According to hybrid DFT (HSE06), Y4ScAlN6 [C2/m] has a highest zone-centre vibration of the computed cell of 629.4 cm⁻¹.
At the MACE-MPA-0 (machine-learned potential) level, Zr2ScPt3Pd3In3 [Imm2] shows a highest zone-centre vibration of the computed cell of 187.5 cm⁻¹.
At the hybrid DFT (HSE06) level, CaCu2Se2 [C2/m, monoclinic] shows a highest zone-centre vibration of the computed cell of 217.7 cm⁻¹.
According to MACE-MPA-0 (machine-learned potential), LaC2 [Fmmm, orthorhombic] has a highest zone-centre vibration of the computed cell of 1670 cm⁻¹.
According to MACE-MPA-0 (machine-learned potential), Mn3Pb [P4mm, tetragonal] (on the lattice of Mn3Sn) (remark: doubtful) has a highest zone-centre vibration of the computed cell of 179.9 cm⁻¹.
According to HISS, rock-salt ScP [Fm-3m, cubic] has a highest zone-centre vibration of the computed cell of 332.2 cm⁻¹.
According to PET-OMAD-S (machine-learned potential), SrCaSb2N2 [Pm] has a highest zone-centre vibration of the computed cell of 655.2 cm⁻¹ and an energy of mixing from CaSbN and SrSbN in the P21/m structure of 21.21 meV/atom.
At the DFT (r2SCAN) level, CsGaF4 [P4/mmm, tetragonal] shows a highest zone-centre vibration of the computed cell of 615.5 cm⁻¹.